| Formula | Symmetry | Functional | Result |
|---|---|---|---|
| Ca2PdAu | P4/mmm | r2SCAN meta-GGA | reflectance at a wavelength of 450 nm 49 %; reflectance at a wavelength of 550 nm 61 %; reflectance at a wavelength of 633 nm 69 %; reflectance at a wavelength of 650 nm 71 % |
| NiSiAsP$_2$ | Cm | r2SCAN meta-GGA | unscreened Drude plasma frequency ħω_p 4.23 eV; smallest eigenvalue of the unscreened plasma frequency tensor 3.82 eV; position of the lowest plasmon resonance 19.66 eV; fraction of incident sunlight absorbed by an opaque specimen 54 %; T$_{vis}$ of a 10 nm film 27 %; spectral width of the indefinite-permittivity range 0.00 eV |
| Mg2IrBi | P4/mmm | r2SCAN meta-GGA | volume 20.6 A^3/atom |
| BaSr$_4$Fe$_5$O$_{15}$ | Cmmm | r2SCAN+U | average Bader volume per Ba atom 19.4 Å3; average Bader volume per Sr atom 15.1 Å3; average Bader volume per Fe atom 6.8 Å3; average Bader volume per O atom 11.8 Å3 |
| GdS$_2$ | P2$_1$/c | r2SCAN shifted to the HSE06 gap | real part of the refractive index for E ∥ a at 589 nm 2.89; index of refraction along b at a wavelength of 589 nm 3.25; refractive index n in the crystallographic c direction at λ = 589 nm 3.66 |
| Ba$_5$Bi$_3$O | I4/mcm | r2SCAN+rVV10 | DOS effective mass m$_d$* of the conduction band 4.4 m_0; effective density of states at the conduction band edge at 300 K 2.3e+20 per cm³; energy difference from the first conduction band to the next with the same spin 0.00 eV; effective mass of a hole (m*$_h$) 1.0 m_0; hole DOS mass m$_{dh}$ 2.5 m_0; effective density of states at the valence band edge at 300 K 1e+20 per cm³ |
| Ba$_3$Lu$_2$O$_5$F$_2$ | I4/mmm | r2SCAN meta-GGA | volume 17.4 A^3/atom |
| Ni$_2$AgZn$_9$ | P4/mmm | r2SCAN meta-GGA | unscreened plasma frequency 7.55 eV; v$_F$,rms 10.1 ×10⁵ m/s; ρ$_0$ × λ 9.02 ×10⁻¹⁶ Ω m²; min. plasma freq. 7.19 eV; largest principal value of ω$_p$ 7.72 eV; resistivity scaling figure of merit ρλ for the best axis 8.72 ×10⁻¹⁶ Ω m² |
| Zr$_2$Pd$_2$AgAuIn$_2$ | P$\bar{4}$m2 | r2SCAN meta-GGA | avg. Bader charge (Zr) 1.66 e; avg. Bader charge (Pd) -1.03 e; avg. Bader charge (Ag) -0.67 e; avg. Bader charge (Au) -1.18 e; avg. Bader charge (In) 0.29 e |
| Mg2BN2Br | C2/c | r2SCAN meta-GGA | electron effective mass along the b axis 0.33 m_0; electron effective mass at 6° from the normal to the ab plane 0.34 m_0; electron effective mass along a direction 6° from [100] 0.41 m_0 |
| Ca$_3$GaSi$_3$ | Imm2 | r2SCAN meta-GGA | imaginary part of the interband dielectric function at 3 eV 15; imaginary part of the interband dielectric function at 5 eV 7.6 |
| SrCaLaBiO$_6$ | Pc | r2SCAN meta-GGA | G-modulus 57.0 GPa; E 147 GPa; Poisson's coefficient ν 0.29; density ρ 6.37 g/cc; bulk modulus 119 GPa; universal anisotropy index A^U 0.10 |
| BiMn$_2$I$_8$ | C2/m | r2SCAN+U+rVV10 | volume 43.8 A^3/atom |
| Sc2Mg2PtCuZn2 | P-4m2 | r2SCAN meta-GGA | reflectance at a wavelength of 450 nm 36 %; reflectance at a wavelength of 550 nm 42 %; reflectance at a wavelength of 633 nm 58 %; reflectance at a wavelength of 650 nm 62 % |
| La$_2$Ni$_2$Ge | C2/c | r2SCAN meta-GGA | interband ε$_2$ averaged over 800–2500 nm 40 |
| Y5GaBi2 | Pnma | r2SCAN+rVV10 | Ga local moment -0.07 Bohr magnetons |